PBEsol on HSE06 geometries gives an osmium-on-zinc substitution in zincite (ZnO) (charge +3, spin 1/2, about Cs symmetry, nucleus: Zn with 3 O at 1.89 to 1.97 Å, 3.11 Å from the atom with the most spin) (remark: the isotropic part lacks core polarization) an isotropic ⁶⁷Zn hyperfine coupling a of 19.3 MHz and an axial ⁶⁷Zn hyperfine coupling b (A∥ = a + 2b) of 0.63 MHz.